According to HSE06, the complex formed by a substitutional aluminum atom and a cobalt interstitial in diamond cubic Si (charge 0, spin 1, about C3v symmetry, nucleus: Si with 4 Si at 2.35 to 2.36 Å, 4.48 Å from the atom with the most spin, mean of 6 alike) (remark: the isotropic part lacks core polarization) has a weakest principal silicon-29 hyperfine coupling of -4.13 MHz, a median-magnitude eigenvalue of A(²⁹Si) of -4.34 MHz and a ²⁹Si A-tensor eigenvalue of greatest magnitude of -5.64 MHz.